Simulation summary

We ran r2SCAN+rVV10 on PuO2(SO4) in P21/c and found that its ρ is 5.18 g/cm^3, its ΔE vs. competing phases is -51 meV/atom and its cohesion energy is 5.11 eV per atom.

We ran r²SCAN on the (0001) face of trigonal V7NbTi6S26 in P-3 (remark: on the Nb side of (0001), next to Nb) and found that its DFT-r2SCAN reaction barrier for H2 dissociation from the adsorbed molecular precursor is 0.45 eV and its r2SCAN dissociative adsorption energy of H2 (adjacent fragments) is 0.00 eV.

When monoclinic PtNiCsGe2 in C2 is calculated with r²SCAN, the volume is 26 Å³ per atom.

When a neutral vanadium vacancy (Vac_V) in orthorhombic AlV2O5B in Pbam (V-rich) is calculated with r2SCAN+U, the E_form is 1.2 eV.

When orthorhombic Ir2MnTh2 in Immm is calculated with r²SCAN, the ρ is 13.86 g/cm^3, the ΔE vs. competing phases is 84 meV/atom, the cohesion energy is 6.64 eV per atom and the total DOS at the Fermi energy is 0.59 per eV per atom.

We ran r²SCAN on Hf2N2Te in P-3m1 and found that its theoretical band-gap energy is 0.0 eV.

We ran r²SCAN on the (112) face of tetragonal GaCuPd2 in I4/mmm and found that its surface formation energy is 1.4 J/m².

We ran r2SCAN+rVV10 on tetragonal PtNa2Si in I4/mmm (remark: the magnetic order is undecided) and found that its net magnetic moment μ is 0.0 μ_B/atom.

When rhombohedral La4RbAs2Te3 in R-3m is calculated with r²SCAN, the volume is 35 Å³ per atom.

When rhombohedral Mn3Ge2 in R-3m is calculated with r²SCAN, the net magnetic moment μ is 0.0 μ_B/atom.

We ran r²SCAN on the (0001) face of rhombohedral Bi2Ag3K3 in R-3m (remark: may be polar) and found that its surface formation energy is 0.3 J/m².

When the (101) face of orthorhombic FeCo2N3 in Imm2 is calculated with r²SCAN, the surface formation energy is 1.4 J/m².

When the (010) face of monoclinic AlBeZnLiSe4 in Pc is calculated with r2SCAN+rVV10, the surface formation energy is 0.5 J/m².

We ran r2SCAN+rVV10 on rhombohedral MgRb4Cl6 in R-3c and found that its bulk elastic modulus is 20 GPa.

We ran HSEsol on tetragonal RhBi8Ag7Cs16Br48 in I4/m and found that its theoretical band-gap energy is 1.8 eV.

When the (001) face of tetragonal Al3Fe2 in I4/mmm is calculated with RPBE (remark: on (001), next to Al), the activation barrier Ea for dissociating gaseous N2 on the surface, calculated with the RPBE functional is 1.51 eV.

We ran r²SCAN on cubic ZnIrOsV in F-43m and found that its ρ is 15.35 g/cm^3, its ΔE vs. competing phases is 16 meV/atom, its cohesion energy is 5.69 eV per atom and its total DOS at the Fermi energy is 0.16 per eV per atom.

We ran r2SCAN+rVV10 on orthorhombic GaBeAsTe in I2_12_12_1 and found that its formation energy from the elements is -0.4 eV per atom.

We ran r²SCAN on Sc3CdB4Sb2 in P-3m1 and found that its net magnetic moment μ is 0.0 μ_B/atom.

When hexagonal V3Ca5O13 in P6_3/m is calculated with HSE, the formation energy from the elements is -2.9 eV per atom.

When the (110) surface of BeGeAs2 in I-42d is calculated with r²SCAN, the VBM depth below vacuum is 5.2 eV.

We ran r²SCAN on tetragonal ScCaGe in P4/nmm and found that its formation energy from the elements is -0.7 eV per atom.

When Hf15Ti7WMoO48 in Cmm2 is calculated with r2SCANh (remark: the magnetic order is undecided), the site magnetic moment (max.) is 1.64 μB.

We ran r2SCAN+rVV10 on orthorhombic CuTe2O4Br in Pca2_1 and found that its ρ is 5.57 g/cm^3, its ΔE vs. competing phases is 32 meV/atom and its cohesion energy is 3.65 eV per atom.